DFT results

SnSe in R3m by r2SCAN+rVV10 → mass per unit volume 6.07 g/cc, formation energy with respect to competing phases 40 meV/atom, cohesive energy per atom 3.52 eV/atom [lab value: SnSe (Pnma): cohesive energy 619 kJ/mol, or 3.21 eV per atom (heats of formation); SnSe (orthorhombic distorted rock salt, Pnma): density 6.18 g/cm³ (300 K)]
sulvanite-type TaCu3Te4 by r2SCAN with the gap of HSE06, with independent particles → thin-film extinction coefficient (k) at λ = 248 nm 1.39, film refractive index at 248 nm 2.46
Zn3CuNi5 in I4mm by r2SCAN meta-GGA → V/N 11.3 Å³ per atom
TaNaO3 in R3c by at 0 K, r2SCAN+rVV10 → largest clamped electro-optic coefficient 62.69 pm/V, clamped n³r along the optimal direction 623.1 pm/V, max. n³r^S/ε (ε parallel to the field) 5.11 pm/V
ordered ScTe0.5S0.5 in P6_3/mmc by r2SCAN meta-GGA → spectral bandwidth of optical hyperbolicity 0.00 eV, C* value in CIELAB colour space 17, L* colour parameter 72, redness (a*) -1, b* 17, minimum principal-axis plasma energy ħω_p,min 1.50 eV
ordered BiBr2.5Cl0.5 (1 0 1) surface in Pm by r2SCAN+rVV10 → surface energy 0.22 J/m^2
Li12Ca2La2Te3 in P4/nmm by GGA-PBEsol → E_f -0.49 eV/atom
TaMoAs2 in P-6m2, (20-21) surface by r2SCAN meta-GGA → surface energy 1.85 J/m^2